{"compound": "cyclo[CH(SiH3)CHCHCHCH] adsorbed on Si/Ti-terminated Ti5Si3(0001)", "method": "rev-vdW-DF2", "remark": "the program warned about an electronic state; some starts fell apart, so it may be short-lived", "shortest Si-Ti distance (adsorbate Si, surface Ti) [angstrom]": 2.56, "shortest H-Ti distance (adsorbate H, surface Ti) [angstrom]": 1.84, "longest Si-H bond length in the adsorbate [angstrom]": 1.65, "d(Si–C) in the adsorbate [angstrom]": 1.94, "longest intra-adsorbate C-C bond length [angstrom]": 1.48}